Computed values

Crystal	Symmetry	Method	Volume [Å³/atom]
monoclinic barium lutetium zirconium oxide Ba₂LuZrO₆	C2/m	DFT-PBEsol	15.0